Calculated properties

Calculations on ordered Hf₀.₅Ti₂.₅In₂ in No. 123 with DFT (r2SCAN) yield a mean Bader charge (Hf) of 0.11 e, a mean Bader charge (Ti) of 0.69 e and a mean Bader charge (In) of -0.89 e. With r2SCAN+rVV10, we obtain for Cl₆GaNa₂Y in No. 146 a volume of 26.7 Å³ per atom. With DFT (r2SCAN), we obtain for K14Cd9Tl21 in P-62m a states at Fermi level with spin-orbit coupling of 0.32 per eV per atom. Calculations on BiBr₆Cs₂Na in No. 14 with r2SCAN+rVV10 yield a mean electron mass of 0.58 electron masses. Calculations on Ba₃IrLaO₆ in No. 167 with DFT (r2SCAN) yield a mean Bader basin volume (Ba) of 23.2 Å³, a mean Bader basin volume (La) of 19.1 Å³, a mean Bader basin volume (Ir) of 13.3 Å³ and a mean Bader basin volume (O) of 13.8 Å³. With DFT (r2SCAN), we obtain for double perovskite IrLa₂O₆Zn a net moment of 0.10 μB per atom. Calculations on MgSc₂Sn₃ in No. 15 with DFT (r2SCAN) yield a shear modulus of 30.9 GPa, a Young's modulus of 80.3 GPa, a Poisson ratio of 0.30, a density of 5.68 g/cm³, a hydrostatic bulk modulus of 65.6 GPa and a universal anisotropy index of 2.4. Calculations on HoLaS₄Tl₂ in No. 10 with r2SCAN+rVV10 yield an electron mass (at 5° from [101]) of 0.71 m_e, an electron mass (along b) of 1.5 m_e and an electron mass (at 10° from [10−1]) of 1.6 m_e.